DFT results

Calculations on In₄SbPAs₂ (space group Pm, No. 6) with HSEsol (remark: doubtful: it includes the strain energy of another functional's geometry) yield an In₂PAs–In₂SbAs mixing energy (R3m endmembers as reference) of 16.36 meV atom⁻¹.
With PBEsol, we obtain for In8SbP3As4 (space group R3m) an In₂PAs–In₂SbAs mixing energy (R3m endmembers as reference) of 10.57 meV atom⁻¹.